DFT results

Formula & Symmetry & Case & Theory & Remark & Result \\
\hline
boron incorporated at one Si lattice site 0.5 Å beneath the Si-terminated (112) surface of WSi$_{2}$ (tetragonal) & - & - & rev-vdW-DF2 & this method missed its lab check on pure metals & E$_{form}$(B_Si) with respect to BH$_{3}$(g) − 3/2 H$_{2}$(g) and solid Si -0.32 eV; energy change on moving the impurity to this site from an equivalent site 4.4 Å below the surface -0.90 eV \\
a-SiO$_{2}$ (4.1 OH/nm²) & - & band of the rock of CH3 bonded to Si (the highest in wavenumber of 3 such; 3 modes per cell) at the reacting site after the step O-H* + SiMe3Cl → O-SiMe3* + HCl, 1.5 nm² cell & r2SCAN+rVV10 & such values missed their lab check in r2SCAN+rVV10; one small patch, and a learned potential made the glass; the product may have lower forms & intensity-weighted harmonic frequency ΣI_iω_i/ΣI_i 853 cm⁻¹; harmonic wavenumber with deuterium substituted for hydrogen 753 cm⁻¹ \\
boron-doped 4H-SiC (P6_3mc) with [B_Si] = 7.6×10²⁰ cm⁻³ (1.56% of that sublattice) & - & periodic array of neutral dopants, site beside 4 C (hexagonal), at the undoped r2SCAN lattice, site symmetry 3m, no spin-orbit coupling & LAK on r2SCAN geometries & not checked against measurements; another form is close in energy, and other methods may prefer it & valence-band shift ΔE$_{v}$ relative to the undoped crystal, aligned at the host cores 0.103 eV; Bloch character retained by the valence band edge 94 %; atom-projected weight of B at the valence band edge E$_{V}$ 1.2 %; change in CBM energy due to doping, with the host atom cores as reference 0.063 eV; Bloch character retained by the conduction band edge 99 %; B character of the CBM 0.1 % \\
clean RuAl(110) surface & - & C atom (in C2H6Al; bonded to 3 H and Al, and to Ru of the surface) of reacted AlMe2Cl (split into C2H6Al (on Ru) and Cl (on Al and Ru)), coverage 1.00 per nm² & r2SCAN ΔSCF on r2SCAN+rVV10 geometries & its lab check passed, but had no case like this; other products may be lower & binding energy E$_{b}$ of the carbon 1s level with respect to the Fermi energy after calibration to one experimental line 283.53 eV \\
YAG (Y3Al5O12) & Ia-3d & Ga on Al's site, on the 24d site with 4 O neighbours at a mean 1.77 Å & DD-RSH-CAM & this charge state isn't settled & shortest Ga–O separation, defect charge -2 1.87 Å; off-center distance of the Ga dopant, charge state -2 0.93 Å \\
zinc-blende GaAs & F-43m & Cu on Ga's site, charge -2, no free-carrier scattering & PBEsol (partly with r2SCAN force constants) + T-matrix and Boltzmann transport & the same calculation in r2SCAN missed its lab check on dopants that give free carriers; the defect's scattering is probably a little low; the change in the bonds probably reaches beyond the atoms calculated & defect concentration n$_{d}$ that lowers κ$_{L}$ by 10% at room temperature 5.4e+19 cm^-3 \\
polar orthorhombic (Pca21) HfO2 & - & (001) film at -1% biaxial strain, lowest unconstrained path found for polarization reversal in 32 formula units & HSE06 on r2SCAN+rVV10 geometries & - & calculated electronic band gap (at the transition state) 6.22 eV \\
beta-silicon nitride & - & point defect Au$_\text{i}$, with the pure elements as reservoirs & r2SCAN with HSE06 band edges & a lower state may be missing; not checked against measurements & formation energy (E$_{F}$ = E$_{g}$/2) 4.50 eV; q minimizing the formation energy E$_{f}$(q) at E$_{F}$ = E$_{g}$/2 above the VBM 1 e \\
Ta$_{2}$N (ditantalum nitride) & P-31m, trigonal & V_N–O complex, the lowest of the inequivalent N sites & DFT-r2SCAN & not checked against measurements & log10 of the vacancy-to-host-atom ratio at which half of the oxygen is trapped at 100 °C -25.8; log10 of the vacancy-to-host-atom ratio at which half of the oxygen is trapped at 400 °C -14.5; log10 of the vacancy-to-host-atom ratio at which half of the oxygen is trapped at 800 °C -9.3 \\
amorphous 2:2:1 indium-gallium-zinc oxide & - & O atom (bonded to 2 In, 1 Ga and 1 Zn at 1.91 to 2.39 Å), defect-free, quenched sample 1 & DFT-r2SCAN & such values missed their lab check; a learned potential made the glass & ¹⁷O quadrupolar coupling constant C_Q -1.77 MHz; electric field gradient asymmetry parameter 0.79 \\
amorphous 1:1:2 indium-gallium-zinc oxide & - & O atom (bonded to 1 In, 1 Ga and 1 Zn; 3.29 Å from the defect) at an O vacancy (charge 0; the missing O was bonded to 1 In, 1 Ga and 2 Zn; nearest metals In at 1.5 Å, Zn at 2.2 Å, Zn at 2.3 Å, Ga at 2.7 Å and Zn at 3.5 Å) & LAK on r2SCAN geometries & such values missed their lab check; a learned potential made the glass; the sign means little, as η is near 1 & ¹⁷O quadrupolar coupling constant C_Q -2.70 MHz \\
SiBrN(CH$_{3}$)$_{2}$* → SiN(CH$_{3}$)$_{2}$* + Br* on the Si-terminated (10-11) surface of hexagonal MoSi$_{2}$ & - & - & rev-vdW-DF2 & this method missed its lab check & E$_{a}$ from the adsorbed reactant 0.50 eV \\
originally adsorbate-free amorphous Al$_{2}$O$_{3}$ following oxygen-to-chlorine exchange (2.7 O removed per nm², 2 Cl added per O removed) & - & 1.11 nm² cell & r2SCAN+rVV10 & a rebuilt layer, which a real surface needn't reach; from a provisional projection; one patch of a glass that a learned potential made & initial-state average ICOHP of the back bonds to O left unbroken, for surface Al that gains 1 added Cl neighbors -5.80 eV; mean ICOHP of the intact Al–O back bonds after modification, for surface Al bonded to 1 added Cl -5.51 eV \\
a-La$_{2}$O$_{3}$/a-SiO$_{2}$ interface with a nearby oxygen vacancy & - & 0.3 Å into the amorphous SiO2 from interface 1, total charge +1, reaction: H in the O vacancy → the vacancy + H on a nearby anion & DFT-HSE06 & one path at one site in one model; not checked against measurements & activation barrier in the forward direction 1.89 eV; backward barrier 0.15 eV; energy of reaction (final minus initial state) 1.74 eV \\
the gas-phase dissociative electron attachment e⁻ + Mo(CO)2(NH3) → Mo(CO)2⁻ + NH3 & - & - & B2GP-PLYP-D3(BJ)//ωB97X-D3(BJ) & not checked against measurements; a ground state's spin is unsure & reaction threshold energy from thermochemistry at 0 K 0.11 eV \\
the gas-phase dissociative electron attachment e⁻ + AsEt → As⁻ + C2H5 & - & - & r2SCAN-D4//ωB97X-D3(BJ) & not checked against measurements & reaction threshold energy from thermochemistry at 0 K 1.32 eV \\
amorphous InGaZnO4 of low density (5.53 g/cm³) & - & Ga atom (neighbours O at 1.83, 1.87, 1.88 and 2.34 Å; H at 1.69 Å; nearest metal Ga at 2.93 Å; 1.69 Å from the defect) at an O vacancy holding one H (charge +1; as H on metal; the missing O was bonded to 1 In, 1 Ga and 2 Zn; nearest metals Ga at 1.9 Å, Zn at 2.0 Å, In at 2.3 Å, Zn at 2.6 Å and Ga at 3.5 Å) & r2SCAN ΔSCF & not checked against measurements; a learned potential made the glass; without the cell's charged background, about 0.2 eV higher per unit of positive charge & core-electron binding energy shift ΔCEBE of Ga 2p from the Ga mean in the defect-free film 0.38 eV \\
initially bare Si(100), with buckled dimers (p(2×2)), then modified (added Cl: 6.8 per nm²) & - & recoil ejection of SiCl from the surface, kick along the outward normal to the group SiCl as a whole, which has 3 Si-Si bonds to the surface and whose Si lies 1.94 Å below the highest atom, 1.18 nm² cell at 0 K, one trajectory after a recoil of 9.526 eV & r2SCAN molecular dynamics & - & SiCl height at 120.14 fs relative to its initial position 3.53 Å; SiCl height at 153.33 fs relative to its initial position 4.01 Å \\
(110) surface of molybdenum with a 2×1 superstructure of oxygen in threefold hollows at half-monolayer coverage & - & C atom (in C4H10AlO; bonded to 3 H and Al) of reacted AlMe2(OiPr) (split into C4H10AlO (on Mo and O) and CH3 (on Mo)), coverage 0.89 per nm² & RPBE ΔSCF on r2SCAN+rVV10 geometries & its lab check passed, but had no case like this; other products may be lower; the hole is probably overscreened in this small cell & binding energy E$_{b}$ of the carbon 1s level with respect to the Fermi energy after calibration to one experimental line 284.43 eV \\
3C-silicon carbide & - & point defect Zr$_\text{Si}$, neutral & HSE06 (partly with r2SCAN force constants) + T-matrix & not checked against measurements; from a small supercell, whose images affect the defect strongly & frequency of resonant phonon scattering 4.6 THz \\
In-Zn-O in the amorphous phase (In:Zn at. ratio 1:2) & - & O atom (neighbours Zn at 1.99 Å (which has 4 O), Zn at 2.01 Å (4 O), Zn at 2.02 Å (4 O), In at 2.05 Å (5 O); 2.55 Å from the defect) at an O vacancy (charge +1; the missing O was bonded to 2 In and 1 Zn; nearest metals Zn at 1.7 Å, In at 2.1 Å, In at 2.1 Å, Zn at 2.9 Å and Zn at 3.2 Å) & HSE06 on r2SCAN geometries & not checked against measurements; a learned potential made the glass; this form is never the stable one in HSE06 & ¹⁷O isotropic hfcc -27.4 MHz; smallest-magnitude principal value of the ¹⁷O hyperfine tensor -18.3 MHz; principal ¹⁷O hyperfine coupling constant of intermediate magnitude -18.4 MHz; ¹⁷O hyperfine tensor eigenvalue of greatest magnitude -45.5 MHz \\
gas-phase reaction Hf(CH3O)(MeCp)2(CH3) + HOSiH2OSiH2OH → Hf(OSiH2OSiH2OH)(MeCp)2(CH3) + CH3OH & - & second reactant: a molecular model of a pair of neighbouring silanols; surface modeled: silica & transition-state theory with Eckart tunneling on PW6B95-D3(BJ)//ωB97X-D3(BJ) & not checked against measurements; a proton relay through the neighboring OH wasn't searched, and can be far lower; overstated, as the saddle lies below the reactants & log10 k at 100 °C (high-pressure limit, k in cm³ molecule⁻¹ s⁻¹) -15.3; log10 k at 200 °C (high-pressure limit, k in cm³ molecule⁻¹ s⁻¹) -15.9; log10 k at 300 °C (high-pressure limit, k in cm³ molecule⁻¹ s⁻¹) -16.3; log10 k at 400 °C (high-pressure limit, k in cm³ molecule⁻¹ s⁻¹) -16.6 \\
NO adsorption complex on Si$_{0.5}$Ge$_{0.5}$(100)-(2x1) at an hydrogen coverage of one atom per dimer atom & - & coverage 0.82 per nm², reacted: its N on 1 Ge and 1 Si, inserted into a surface bond, and in the surface 1 Ge-Si bond opened & r2SCAN+rVV10 & not checked against measurements; one random arrangement of the alloy; other products may be lower & reactive adsorption energy from the gas (negative if exothermic) -1.10 eV \\
surface reaction Cp(ads) → CHCHCHCHCH(ads) on W(110) & - & - & rev-vdW-DF2 & - & breaking C–C bond length in the transition state 1.98 Å; rigid-slab imaginary frequency at the first-order saddle point, given as a positive number 409 cm⁻¹; total net Bader charge of the adsorbed species in the TS geometry -1.47 e; zero-point energy contribution to the forward activation barrier -0.07 eV \\